Computed values

- InLaSb (I4₁md), at 0.5 GPa: PBE volume 31.2 Å³ per atom